Computed values

compound	space group	case	functional	remark	result
ZnSiN2	P3m1	-0.75% (0001) biaxial strain	GW (G0W0 from PBE)	-	computed band gap 2.04 eV
SnSSe	P3m1	-1.2% axial strain in the [1-100] direction	PBE+D3(BJ)	doubtful	hole mass (harmonic mean over directions) 0.594 m_e
Al3BN4	P-43m	-	PBE	without LO-TO splitting	top optical phonon 752 cm⁻¹
indium aluminum gallium phosphide In3AlGa2P6	P31m	-2% (0001) biaxial strain	GFN1-xTB (tight binding)	-	volume 23.3 Å³ per atom
Sc2CN	P4/mmm	-	PBE	without LO-TO splitting	top optical phonon 505 cm⁻¹
GeBi3SbTe7	P3m1	+2.4% [11-20] uniaxial strain, lateral dimensions fixed	rev-vdW-DF2	doubtful: the gap is so narrow that the bands may be inverted	mean electron mass 0.11 electron masses
hafnium tin oxide HfSnO4	P-4m2	at 5 GPa	PBEsol	-	computed band gap 1.96 eV
ZrSi3C2Ge2	P3m1	-	PBE	-	density of states within about 0.2 eV of the Fermi level 0.333 states/eV per atom